First-principles data

Within N12, Nb2WReS8 [No. 25] (on the lattice of Nb2WReSe8) is found to have an electronic density of states near the Fermi level (within about 0.4 eV) of 0.504 states/eV per atom and a largest on-site spin moment of 0.000 μ_B.
Co2Pt2Ni3Al7 [No. 123] (-2% biaxial strain in the (001) plane) was studied in r2SCAN, where its electronic density of states near the Fermi level (within about 0.4 eV) equals 0.384 states/eV per atom.
Sn2VMo2S10 [No. 164] was studied in rVV10, where its electronic density of states near the Fermi level (within about 0.4 eV) equals 0.448 states/eV per atom, its spin polarization near the Fermi level equals 31.00 % and its largest on-site spin moment equals 1.143 μ_B.
W18O49 [P2/m] (+0.75% biaxial strain in the (001) plane) was studied in r2SCAN+SOC, where its electronic density of states near the Fermi level (within about 0.4 eV) equals 0.187 states/eV per atom, its E_strained − E_unstrained equals 2.239 meV atom⁻¹ and its mean in-plane stress σ∥ (positive = tensile) equals 3.635 GPa.
Within LDA, Ta3Ti3WIr5 [No. 35] is found to have an electronic density of states near the Fermi level (within about 0.4 eV) of 0.684 states/eV per atom.
ordered Ba2.5Sr0.5LaIn4 [No. 139] (+2% biaxial strain in the (100) plane, other dimensions held) was studied in vdW-DF, where its electronic density of states near the Fermi level (within about 0.4 eV) equals 0.742 states/eV per atom.
Within r2SCAN, Mn2Ni3AlS8 [No. 166] is found to have an electronic density of states near the Fermi level (within about 0.4 eV) of 0.439 states/eV per atom, a spin polarization near the Fermi level of -49.97 % and a largest on-site spin moment of 4.013 μ_B.
Within PBEsol, ordered Hf0.25Zr0.75TiGe [No. 38] (-3.6% biaxial strain in the (010) plane, other dimensions held) is found to have an electronic density of states near the Fermi level (within about 0.4 eV) of 0.835 states/eV per atom, an E_strained − E_unstrained of 57.26 meV atom⁻¹ and a mean in-plane stress σ∥ (positive = tensile) of -15.36 GPa.